Simulation summary

Formula  Space group  Case  Method  Remark  Surface energy σ [J m⁻²]  observed
MnS2 (001)  Fd-3m  4.7 Å film  DFT-PBEsol  -  0.54  -
zinc-blende CdTe (110)  F-43m  9.2 Å film  DFT-PBE  doubtful: it includes the strain energy of another functional's geometry  0.26  -
rock-salt NaH (001)  -  21.5 Å film  DFT-PBEsol  -  0.23  -
Sc4YN5 (110)  I4/mmm  6.9 Å film  PW91  doubtful: it includes the strain energy of another functional's geometry  1.08  -
Ti3VCN  Imm2  (100) surface, 4.1 Å film  PET-OMAD-S (machine-learned potential)  -  2.20  -
CuAl2-type NiTa2 (101)  -  7.7 Å film  DFT-PBE  -  2.70  -
SnGe2N4 (010)  P21/m  8.0 Å film  DFT-PBEsol  -  1.83  -
CoPtAgAl  F-43m  (110) surface, 4.3 Å film  EAM (force field)  -  1.23  -
ordered Zr0.5Ti0.5O2 (100)  Pmn21  7.9 Å film  PBE+U  doubtful: it includes the strain energy of another functional's geometry  0.49  -
AlGa2As3 (11-20)  P3m1  4.1 Å film  DFT-PBE  -  0.48  -
AlAuAsBr (010)  Cc  9.1 Å film  r2SCAN+D4  doubtful: it includes the strain energy of another functional's geometry  0.42  -
α-Cr (001)  -  8.5 Å film  MACE-MPA-0 (machine-learned potential)  -  3.43  Cr (bcc, Im-3m): mean surface energy = 2.32 J/m² (best value, extrapolated to 0 K)
NiFe  P2/m  (001) surface, 22.6 Å film  DFT-PBE  -  1.97  -
IrTiO4 (010)  Cmmm  12.9 Å film  SevenNet-l3i5 (machine-learned potential)  -  0.67  -
Pb3Mg (11-20)  P-6m2  3.5 Å film  optB88-vdW  -  0.55  -
rutile GeO2  P42/mnm  (100) surface, 8.9 Å film  PBE+D3(BJ)  doubtful: it includes the strain energy of another functional's geometry  1.16  -
Al4TaTi (010)  Amm2  9.7 Å film  DFT-PBE  doubtful: it includes the strain energy of another functional's geometry  1.76  -
IrPd (10-11)  R-3m  9.4 Å film  r2SCAN+SOC  doubtful: it includes the strain energy of another functional's geometry  2.08  -
LaB5P (110)  P4mm  8.9 Å film  DFT-PBE  -  1.89  -
AgBa2Sb (110)  Fm-3m  5.8 Å film  SevenNet-0 (machine-learned potential)  -  0.25  -
PdTe2 (001)  Pa-3  13.5 Å film  DFT-PBEsol  doubtful: it includes the strain energy of another functional's geometry  0.46  -
BiLiMg (110)  F-43m  4.6 Å film  BLYP  doubtful: it includes the strain energy of another functional's geometry  0.02  -
GeSiAs2O (010)  Cc  9.5 Å film  DFT-PBEsol  -  0.57  -
MnCd2S3 (010)  Imm2  6.0 Å film  MACE-MPA-0 (machine-learned potential)  -  0.42  -